First-principles data

We ran r2SCAN+rVV10 on a sheet of SnPtSe4 in C2/m (3 layers) and found that its cleavage energy Ecl is 0.3 J/m². We ran r2SCAN+D3(BJ) on a sheet of CuC4N2H4Cl2 in C2/m (3 layers) and found that its cleavage energy Ecl is 0.3 J/m². We ran PET-OMat-S+D3(BJ) (machine-learned potential) on an isolated sheet of monoclinic bismuth selenoiodide (BiSeI) in P2_1/m (1 layer) and found that its cleavage energy Ecl is 0.2 J/m². When a sheet of NbPtS2Se2 in Pm (1 layer) is calculated with rVV10, the cleavage energy Ecl is 0.5 J/m². When an isolated sheet of trigonal Nb3SBr7 in P3m1 (2 layers) is calculated with MACE-MPA-0+D3(BJ) (machine-learned potential), the cleavage energy Ecl is 0.3 J/m². When an isolated sheet of rhombohedral Th2S2SeH2 in R-3m (2 layers) is calculated with PET-OMat-S+D3(BJ) (machine-learned potential), the cleavage energy Ecl is 0.4 J/m². We ran HSE06+D3 on a sheet of Hf3S4SeTe in Cm (1 layer) and found that its cleavage energy Ecl is 0.2 J/m². We ran r2SCAN+D3(BJ) on an isolated sheet of orthorhombic Ga2SeS in Pmn2_1 (1 layer) and found that its cleavage energy Ecl is 0.3 J/m².